DFT results

Compound & Space group & System & Method & Remark & Resistivity at 300 K [μΩ cm] & experiment \\
\hline
LaScOs & P4/nmm & - & GGA-PBEsol & - & 43.8 & - \\
rhombohedral Ta$_2$V$_2$C$_3$ & R3m, no. 160 & - & r²SCAN & doubtful & 127.0 & - \\
hexagonal Ti$_4$AgC$_2$Sb & P$\bar{6}$m2, no. 187 & - & r²SCAN & - & 32.9 & - \\
cubic NbO (niobium monoxide) & Pm$\bar{3}$m, no. 221 & at a pressure of 5 GPa & GGA-PBEsol & - & 13.6 & NbO (NaCl type, Pm-3m) at ambient pressure: resistivity = 13 μΩ cm (300 K) \\